Computed values

[MACE-MPA-0 (machine-learned potential)] Y6CoCu5 in Immm, (001) surface, 7.2 Å film: γ_surf = 0.98 J m-2
[DFT-LDA] lithium zirconate (Li2ZrO3) in Cmmm, No. 65, (100) slab, 4.2 Å thick layer (remark: doubtful: it includes the strain energy of another functional's geometry): γ_surf = 0.91 J m-2